At the r2SCAN level, Hf_Ti (next to 6 Ta and 8 W) in TiTaW₂ (space group P3̄m1) (16.7% Hf doping) shows an a-axis length of 4.549 Å, a lattice constant c of 11.16 Å, a doped-site bond distance d_avg, averaged over the 14 nearest neighbours of 3.009 Å and a relative change in volume per atom of 1.091 %.
According to PBEsol, a nanosheet of ZrSe₂ has an a-axis length of 3.743 Å, a mean distance to the closest neighbouring atom of 2.676 Å, a thickness t measured between outermost atomic centres of 3.157 Å and a mean interatomic distance between zirconium and its 6 nearest neighbouring atoms of 2.676 Å.
According to PBEsol, Sc₄AlN₅ (space group C2/m) has an a-axis length of 10.30 Å, a lattice constant b of 3.111 Å and a lattice constant c of 7.618 Å.
At the PBEsol level, Li₄NF (space group I4₁/a) shows an a-axis length of 4.836 Å and a lattice constant c of 9.843 Å.
At the LDA level, HfZr2N3 (space group P-3m1) shows an a-axis length of 3.185 Å and a lattice constant c of 7.824 Å.
At the r2SCAN level, Ga_Ge in GeSi₃ (space group P3̄m1) (substituted fraction x = 1/8) shows an a-axis length of 3.861 Å, a lattice constant c of 12.82 Å, a doped-site bond distance d_avg, averaged over the 4 nearest neighbours of 2.388 Å and a relative change in volume per atom of -0.013 %.
According to PBEsol, Sb_Ge (site 2 of 3) in Ge₃Si₃N₈ (space group Pm) (substituted fraction x = 1/6) has an a-axis length of 7.825 Å, a lattice constant b of 3.035 Å, a lattice constant c of 7.979 Å, a doped-site bond distance d_avg, averaged over the 4 nearest neighbours of 2.030 Å and a relative change in volume per atom of 1.361 %.
At the r2SCAN level, Mg5ZnO6 (space group P-6m2) shows an a-axis length of 3.478 Å and a lattice constant c of 12.62 Å.
According to PBEsol, Ag_Zn (next to 3 Se and 1 Te) in Zn₂SeTe (space group P3m1) (substituted fraction x = 1/18) has an a-axis length of 4.123 Å, a lattice constant c of 6.854 Å, a doped-site bond distance d_avg, averaged over the 4 nearest neighbours of 2.627 Å and a relative change in volume per atom of 0.327 %.
According to PBEsol, WCu₅ (space group P6₃22) has an a-axis length of 4.451 Å and a lattice constant c of 8.540 Å.
At the r2SCAN level, La substituting for Ba in BaPtSi3 (space group I4mm) (1 in 5) shows an a-axis length of 4.414 Å, a lattice constant c of 9.963 Å, a doped-site bond distance d_avg, averaged over the 17 nearest neighbours of 3.333 Å and a relative change in volume per atom of -1.529 %.
At the PBEsol level, N_O (next to 1 In and 3 Zn) in MgZn₂In₂O₆ (space group R3m) (5.56% N doping) shows an a-axis length of 3.419 Å, a lattice constant c of 41.49 Å, a doped-site bond distance d_avg, averaged over the 4 nearest neighbours of 2.032 Å and a relative change in volume per atom of -0.414 %.